Ir(hfac)(CO)2 adsorbed on Ir(111) precovered with 6.2 CH3 per nm², 1.61 nm² cell, hfac: hexafluoroacetylacetonate by rev-vdW-DF2 => shortest bond from adsorbate Ir to surface Ir 2.67 Å, shortest bond from adsorbate C to surface Ir 1.94 Å, Ir-C bond length within the adsorbate 2.04 Å, longest C-O bond length within the adsorbate 1.28 Å, Ir-O bond length within the adsorbate 2.08 Å, longest C-C bond length within the adsorbate 1.54 Å